First-principles data

formula & symmetry & theory & free path beyond which half of the heat is carried at 300 K by the Boltzmann equation in r2SCAN [nm] & share of the heat-carrying phonons' scattering that is by four-phonon collisions at 300 K by the Boltzmann equation in r2SCAN [%] \\
\hline
LuBiO$_2$ & R$\bar{3}$m & r²SCAN & 15.9 & 12.4 \\
LuMoO4 & C2/c & r²SCAN & 33.8 & 4.0 \\
BaMgCoN$_2$ & C2/m & r²SCAN & 38.8 & 5.5 \\
CdGa$_4$Bi$_4$S & R3m & r2SCAN+rVV10 & 233.9 & 30.3 \\
Ta$_3$O$_2$ & Aem2 & r²SCAN & 86.7 & 2.1 \\